Computed values

According to ωB97M-V/SMD//B3LYP-D4, the aqueous cleavage of the Si-Si bond of Si(OH)-Si at a corner of a ten-atom cage cut from silicon and capped with H, as on a (111) face (a cluster model of silicon) by HF with H3O⁺ (3 further explicit waters, etchant at 1 mol/L, its parts already together, associative path) (remark: this method missed its lab check; the change with temperature is unreliable; a lower path may exist) has a Gibbs energy barrier at 80 °C (largest rise from the reactants or any minimum reached first) of 120.5 kJ/mol and a log10 of the Eyring rate per bond in s⁻¹ (80 °C, 1 mol/L of preassociated etchant) of -5.0. According to r²SCAN, an extra Rh atom in amorphous Na2Si2O5 (mean over cells' lowest sites) (remark: not checked against measurements; a learned potential made the glass; inside a band) has a transition level above valence band (+3/+2) of -0.07 eV. According to optB88-vdW//rev-vdW-DF2, SiF4 on a C54 TiSi2(131) surface terminated by both Si and Ti atoms (indexed with a < b < c) (remark: the same calculation in rev-vdW-DF2 missed its lab check on binding energies) has a harmonic free energy of adsorption at 10 Pa (200 °C) of 0.52 eV, a harmonic free energy of adsorption at 10 Pa (300 °C) of 0.74 eV and a harmonic free energy of adsorption at 10 Pa (400 °C) of 0.96 eV. At the r2SCAN+rVV10 level, a free-standing (010) film of 6 cation layers cut from polar orthorhombic (Pca21) HfO2 (polar axis c, 2×1 cell, bare, doped with 2 Gd for Hf and 1 O vacancy per 53 Å² cell, dopants in the outermost cation layer at the face with the higher vacuum level before doping) (remark: not checked against measurements; the k-mesh can miss a band edge; 4f levels left out) shows an ionisation energy (face with the higher vacuum level before doping) of 6.25 eV, an ionisation energy (face with the lower vacuum level before doping) of 8.12 eV, an electron affinity (face with the higher vacuum level before doping) of 2.55 eV, an electron affinity (face with the lower vacuum level before doping) of 4.42 eV and a calculated band gap (counting any surface states) of 3.70 eV. At the r2SCAN on r2SCAN+rVV10 geometries level, the adsorbed product of the step O-H* + Ni(iPr-amd)2 → O-Ni(iPr-amd)* + HiPr-amd (iPr-amd = N,N'-diisopropylacetamidinato) on (101)-oriented α-cristobalite SiO2 with a single-silanol surface concentration of 4.9 × 10¹⁴ cm⁻² (adsorption density 0.61 nm⁻²) (remark: the product may have lower forms) shows a shift of the vacuum level by the adsorbate (relative to the adsorbate-free surface) of -0.91 eV. At the HSE06 on r2SCAN geometries level, an In atom (bonded to 4 O; 2.84 Å from the defect) at an O vacancy holding one H (charge -1; as H on metal; the missing O was bonded to 3 In and 1 Zn; nearest metals Zn at 2.1 Å, In at 2.3 Å, In at 2.5 Å, In at 2.5 Å and In at 2.8 Å) in amorphous InGaZnO4 of low density (5.53 g/cm³) (remark: such values missed their lab check, which had only other elements; a learned potential made the glass; it may ionize in a larger cell; metals trap two of the electrons, and in HSE06 such forms are almost never as stable as charge +1; the sign means little, as η is near 1) shows a quadrupole coupling C_Q of ¹¹⁵In of -125 MHz. At the optB88-vdW on rev-vdW-DF2 geometries level, an ordered monolayer of the carboxylic acid C12H22O2 (R-COOH → RCOO* + ½ H2, R = undec-10-enyl) on bare Ru(0001) substrate (1-molecule cell, 5.29 molecules/nm²) (remark: not checked against measurements; noisy by about 0.05 eV) shows a work function of the uncoated surface of 5.31 eV. According to harmonic transition-state theory on optB88-vdW//rev-vdW-DF2, the reaction Mo(N(CH3)2)4* → Mo(CH3NCH2)(N(CH3)2)3* + H* on Mo(110) precovered with 5.7 CH3 per nm² (1.75 nm² cell) (remark: the same calculation in rev-vdW-DF2 missed its lab check on clean surfaces' barriers; any barrier to entering the layer is left out; may be too fast, as any rise to the separated fragments isn't counted) has a log10 of the reaction probability per collision from the gas (300 °C, if the layer doesn't block it) of -5.4. According to RPBE//rev-vdW-DF2, an adlayer of atomic F on Al/Cu-terminated θ-CuAl2(101) (1.41 nm² cell) (remark: not checked against measurements; lies above a mixture of thinner and denser layers in rev-vdW-DF2) has a mean formation energy per adsorbate (4.3 per nm², against F2(g)) of -3.96 eV. At the HISS level, interstitial In near the interface of amorphous Al2O3 on amorphous InGaZn4O7 (4.5 Å into the amorphous Al2O3 from interface 2, bonded to 6 O at charge +3, bonded to 1 Al + 1 O at charge +1) (remark: one site in one model; shallow levels aren't counted) shows a stable charge across the gap of amorphous InGaZn4O7 of 3 e. According to ωB97X-D3(BJ), the reactant complex of the gas-phase abstraction Ti(N(CH3)2)2Cl2 + CH3 → Ti(N(CH3)2)2Cl + CH3Cl (spin multiplicity 2) has a Ti-Cl distance (bond that the reaction breaks) of 2.25 Å, a Ti-Cl Mayer bond order (bond that the reaction breaks) of 1.03, a C-Cl distance (bond that the reaction forms) of 3.36 Å and a C-Cl Mayer bond order (bond that the reaction forms) of 0.00. At the rev-vdW-DF2//r2SCAN+rVV10 level, the reaction Sc(CF3COO)* + F* + CF3COOH(g) → Sc(CF3COO)2* + HF(g) at a top Sc atom (originally bonded to 5 F) on ScF3(100) at its fivefold site (simulation cell with a 1.62 nm² cross-section parallel to the surface) (remark: not checked against measurements; a state may be metastable; includes a rearrangement of the surface) shows a reaction energy of the ligand's uptake of 0.04 eV. According to r2SCAN ΔSCF on HSE06 geometries, a Zn atom (bonded to 4 O at 1.89 to 2.02 Å; 2.6 Å from the defect's centre; 5.6 Å into the amorphous InGa3Zn2O8 from the interface) at an O vacancy (charge +2; 6.5 Å into the amorphous InGa3Zn2O8 from the interface) in a stack of all-amorphous Al2O3-on-InGa3Zn2O8 stack (remark: atoms' shifts narrowly missed their lab check; one small model of the interface; includes a wider rearrangement of the stack; atoms move off their sites) has a core-level Zn 2p binding-energy shift (relative to the same atom without the defect) of 0.76 eV. At the r²SCAN level, Nb on Si's site at the C core of the basal 30° Shockley partial in SiC (P63mc) (4H polytype, Burgers vector 1/3⟨1-100⟩, line along ⟨11-20⟩, glide plane (0001), core structure: glide set, with its core atoms paired along the line, one defect per 12.3 Å of line) shows a distance from Nb to its nearest atom (in the bulk, charge +1) of 2.02 Å and a Löwdin charge of Nb (in the bulk, charge +1) of 1.23 e. According to ωB97M-V/SMD//B3LYP-D4, IM2 (aqueous Si–Ge cleavage by OH⁻, Si(GeH3)(OH)2-GeH3 cluster model of SiGe) (1 further explicit water, etchant at 1 mol/L, associative path; at this point: with the bond broken and a new group on the center) has an intrinsic atomic orbital charge on the central Si of 1.59 e and an intrinsic atomic orbital charge on the leaving Ge of -0.38 e. According to r²SCAN, interstitial C (C_i) in luzonite Ga3AlAs4 (ordered phase of the alloy) has a distance from the C atom to its nearest neighbour, As (charge +1) of 1.80 Å, a distance from the C atom to its nearest neighbour, As (charge 0) of 1.84 Å and a distance from the C atom to its nearest neighbour, As (charge -1) of 1.91 Å. According to r2SCAN-D4/SMD//B3LYP-D4, the breaking of the Si-C bond by H2O attack on Si(CH3)(OH)2-CH3 (a molecular model of low-k organosilicate) in aqueous media (neat H₂O, 3 added explicit H₂O, direct route other than the lowest-lying one located, no intermediate adduct) (remark: this method missed its lab check) has a Gibbs energy barrier at 25 °C (largest rise from the reactants or any minimum reached first) of 199.2 kJ/mol. According to B2GP-PLYP-D3(BJ)//ωB97X-D3(BJ), the gas-phase dissociative ionization e⁻ + CoCp(CO)(thf) → CoCp(thf) + CO⁺ + 2 e⁻ (thf: tetrahydrofuran) (remark: not checked against measurements; the double hybrid and the other functionals disagree; a ground state's spin is unsure; spin-contaminated) has a thermochemical threshold energy at 0 K of 14.76 eV. According to ωB97X-D3(BJ), the abstraction In(CH3)3(g) + Br(g) → In(CH2)(CH3)2(g) + HBr(g) has a reaction entropy at 298 K and 1 bar of 29.2 J/(mol K) and a zero-point contribution to the reaction enthalpy of -17.3 kJ/mol. According to rev-vdW-DF2, CH3COH adsorbed on the Pt (111) facet has a net Bader charge on the adsorbate of 0.34 e, a work function change on adsorption (one adsorbate per 1.29 nm²) of -0.64 eV and a highest harmonic wavenumber of the adsorbate of 3034 cm-1. According to PBEsol on r2SCAN+rVV10 geometries, perovskite-type BaTiO3 containing 4 K on Ba sites and 4 Nb on Ti sites per 8 formula units (single quasirandom supercell relaxed to zero stress, Cc, pseudocubic axes ordered a ≤ b ≤ c) (remark: not checked against measurements) has a mean Born effective charge of Ti along a of 6.37 e, a mean Born effective charge of Ti along b of 6.25 e, a mean Born effective charge of Ti along c of 6.25 e, a mean Born effective charge of Nb along a of 8.17 e, a mean Born effective charge of Nb along b of 8.17 e and a mean Born effective charge of Nb along c of 8.17 e. At the HISS level, a nitrogen dangling bond with three Ga neighbours plus an added F atom, near the interface of Si3N4 grown on the polar faces of GaN (N-face GaN(000-1)/Si3N4, interface no. 2, 1.0 Å on the GaN side) (remark: one site in one model; the site was built around H, so may be tight; a lower structure may be missing; the passivant doesn't stay bonded at the defect; the defect moves or rebonds away from this site; its depth differs with its charge; not checked against measurements) shows a binding energy (positive if bound) relative to a free F atom (charge -1 before and after) of 2.45 eV, a binding energy (positive if bound) relative to a free F atom (Fermi level at mid-gap of GaN) of 2.45 eV and a binding energy (positive if bound) relative to a free F atom (Fermi level at the CBM of GaN) of 4.19 eV. According to r2SCAN with half a core hole, an O atom (neighbours In at 2.04 Å (which has 5 O), In at 2.09 Å (5 O), Zn at 2.31 Å (6 O), In at 2.37 Å (6 O)) in amorphous phase of In-Ga-Zn-O with 2:2:1 cation stoichiometry (melt-quench model no. 6, without defects, 1 eV smearing, energy calibration from the experimental ZnO peak position) (remark: not checked against measurements; a learned potential made the glass) has a peak cross-section of the O K-edge absorption (1st of 3 peaks) of 0.90 Mb, a peak cross-section of the O K-edge absorption (2nd of 3 peaks) of 0.87 Mb and a peak cross-section of the O K-edge absorption (3rd of 3 peaks) of 0.52 Mb. According to transition-state theory on HSE06-D3(BJ)//r2SCAN+rVV10, the ligand transfer F* + Ti(NMe2)4 → NMe2* + TiF(NMe2)3, which hands NMe2 to a top Hf atom (originally bonded to 6 F) on (100) HfF4 (simulation cell with a 1.52 nm² cross-section parallel to the surface) (remark: r2SCAN+rVV10 missed its lab check on barriers; a higher saddle may lie on the way; a lower path may exist; the products lie above the transition state) has a log10 of the rate constant of crossing the barrier in s⁻¹ (from the adsorbed state, 150 °C) of 11.2, a log10 of the rate constant of crossing the barrier in s⁻¹ (from the adsorbed state, 250 °C) of 11.5 and a log10 of the rate constant of crossing the barrier in s⁻¹ (from the adsorbed state, 350 °C) of 11.8. According to HSE06 on r2SCAN geometries, a Zn atom (bonded to 3 O and 1 H; to 4 O without the defect; 1.75 Å from the defect) at an O vacancy holding one H (charge +1; as H on metal; the missing O was bonded to 1 In and 3 Zn; nearest metals Zn at 1.9 Å, Zn at 2.3 Å, Zn at 2.5 Å, In at 2.8 Å and Zn at 3.8 Å) in amorphous phase of In-Ga-Zn-O with 2:1:2 cation stoichiometry (remark: such values missed their lab check; a learned potential made the glass; the sign means little, as η is near 1) has a quadrupole coupling C_Q of ⁶⁷Zn of 16.7 MHz. According to PBEsol (partly with r2SCAN force constants) + T-matrix and Boltzmann transport, interstitial Pt (Pt_i) in gallium monoarsenide (GaAs) (neutral charge state, defect density 1×10²⁰ cm⁻³) (remark: the same calculation in r2SCAN missed its lab check; rough, as an atom is too loosely held to be harmonic) has a reduction of the lattice thermal conductivity at 300 K of 60 % and an added thermal resistivity at 300 K of 42 m K/kW. According to r²SCAN, an O atom (bonded to 1 Ga and 2 Zn; 3.38 Å from the defect) at interstitial H (charge -1; as H on metal; nearest metals Zn at 1.7 Å, Zn at 1.7 Å, Ga at 2.9 Å, Zn at 3.1 Å and Ga at 3.4 Å) in amorphous phase of In-Ga-Zn-O with 1:3:6 cation stoichiometry (remark: not checked against measurements; a learned potential made the glass; usually not the lowest form at this charge; without the cell's charged background, about 0.2 eV higher per unit of positive charge; with the core hole its sign may differ) has an initial-state O 1s binding-energy shift (relative to its element's mean in the defect-free film) of -0.60 eV and an initial-state O 1s binding-energy shift (relative to the same atom without the defect) of 0.22 eV. At the PBEsol ΔSCF on r2SCAN+rVV10 geometries level, an S atom (in SH; bonded to H, and to Zn of the surface) of the adsorbed product of the step OH* + H2S → SH* + H2O on (0001)-oriented wurtzite-phase ZnO, surface-hydroxylated to 5.6 bridging OH groups/nm² (adsorption density 0.92 nm⁻²) (remark: not checked against measurements; the slab has an unscreened polarization field; the product may have lower forms) shows a core-level S 2p3/2 binding-energy shift (relative to S bonded to 2 H in gaseous H2S) of -5.25 eV. According to PBEsol, the C interstitial at a ⟨100⟩ edge dislocation in wolfram (W) (Im-3m) (slip vector ⟨100⟩ on (011), line sense along ⟨011⟩, one defect per 8.9 Å of dislocation length) has a distance from C to its nearest atom (in the bulk) of 1.94 Å and a Löwdin charge of C (in the bulk) of -0.69 e. At the HSE06 ΔSCF on r2SCAN geometries level, the Si–Al complex (Si_C–Al_C) in cubic diamond (carbon) (charge +1, atom: Al with 9 C at 1.78 to 2.17 Å and 1 Si at 2.22 Å, part of the defect) (remark: such values missed their lab check, which had only other elements; one k-point can split like atoms by about 0.3 eV) shows a core-level Al 2p binding-energy shift (relative to Al on C's site at charge -1) of 5.38 eV. According to r2SCAN ΔSCF, a Ga atom (neighbours O at 1.85, 1.93, 1.95 and 2.05 Å; H at 1.65 Å; nearest metal Ga at 2.85 Å; 1.65 Å from the defect) at an O vacancy with two H 4.0 and 5.8 Å away (charge +2; as one H on metal and a hydroxyl; the missing O was bonded to 3 Ga; the metals nearest to the vacant site are Ga at 2.1 Å, Ga at 2.2 Å, Ga at 2.6 Å, Ga at 2.8 Å and Ga at 3.0 Å) in amorphous In-Ga mixed oxide with a molar In-to-Ga ratio of 1:5 (remark: not checked against measurements; a learned potential made the glass; includes a lasting rearrangement of the glass; without the cell's charged background, about 0.2 eV higher per unit of positive charge) has a core-level Ga 2p binding-energy shift (relative to its element's mean in the defect-free film) of 0.15 eV. According to rev-vdW-DF2 on r2SCAN+rVV10 geometries, the reaction Si-O + CH3OH → Si-OCH3 + H-O of one molecule with one Si-O bond in amorphous Si28B6P4O75 (BPSG, 3 B : 2 P : 14 Si) (one 1.66 Å bond chosen for a low-energy saddle point, first coordination shell 4 O around the attacked Si and 1 P + 1 Si around the leaving O, whose bond angle is 123°) (remark: barely checked against measurements; the glass is a bond-switching model; other bonds change too; probably about 0.2 eV too low, to judge by coupled cluster on molecules; a higher saddle may lie on the way) has an activation barrier (from the molecule's lowest state beside the bond) of 0.60 eV.